r2SCAN gives tetragonal InZn4Zr5 (space group P4/mmm) a shear modulus μ of 41.9 GPa, a Young's modulus (Y) of 112 GPa, a Poisson coefficient of 0.33, a volumetric mass density of 7.24 g cm⁻³, a bulk modulus of 110 GPa and an A^U of 2.8.
r²SCAN+rVV10 gives Sr3SnSe4 (space group P4/mmm) a shear modulus μ of 29.1 GPa, a Young's modulus (Y) of 72.8 GPa, a Poisson coefficient of 0.25, a volumetric mass density of 4.89 g cm⁻³, a bulk modulus of 48.5 GPa and an A^U of 1.2.
r2SCAN predicts that tetragonal PdRuZr4 (space group P4/mmm) has a shear modulus μ of 56.9 GPa, a Young's modulus (Y) of 150 GPa, a Poisson coefficient of 0.32, a volumetric mass density of 8.11 g cm⁻³, a bulk modulus of 134 GPa and an A^U of 0.26.
r2SCAN gives monoclinic MgH2Se2O8 (space group P21/c) a shear modulus μ of 22.9 GPa, a Young's modulus (Y) of 56.1 GPa, a Poisson coefficient of 0.23, a volumetric mass density of 3.24 g cm⁻³, a bulk modulus of 29.6 GPa and an A^U of 0.83.